DFT results

A Ga atom (bonded to 4 O; to 5 O without the defect; 2.70 Å from the defect) at an O vacancy (charge +2; the missing O was bonded to 1 In, 1 Ga and 2 Zn; nearest metals Zn at 1.8 Å, Zn at 1.8 Å, Ga at 2.7 Å, In at 3.0 Å and Zn at 3.0 Å) in InGaZnO4 quenched into the amorphous state at 3 K ps⁻¹ was studied in DFT-r2SCAN (remark: not checked against measurements; a learned potential made the glass; includes a lasting rearrangement of the glass; without the cell's charged background, about 0.2 eV higher per unit of positive charge; with the core hole its sign may differ), where its initial-state ΔBE(Ga 1s) vs. the Ga mean in the defect-free film equals 0.54 eV and its Ga 1s BE shift (initial state only, same atom, defective minus pristine) equals 0.32 eV. an antiparallel bilayer of GaSe-type AlS on H-MoTe2 in AbA BaaB stacking (sites lettered from the bottom, anions in capitals, strained to a common lattice) was studied in HSE06-D3(BJ) on r2SCAN+rVV10 geometries (remark: not checked against measurements), where its potential step ΔV (upper minus lower vacuum) equals 45.4 mV.